Computed values

## potassium beryllium protactinium sulfide KBePaS₄ (P2₁/m, #11)
HSE06 results
theoretical band-gap energy: 1.91 eV

## Cs2YbCl4 (I4/mmm)
HSE06 results
theoretical band-gap energy: 2.83 eV

## barium palladium antimonide BaPd₂Sb₂ (P4/nmm, #129)
r2SCAN results
theoretical band-gap energy: 0.00 eV

## C₃₀H₃₂N₆NiO₄P₂S₄ (P-1, #2)
HSE06 results
theoretical band-gap energy: 1.68 eV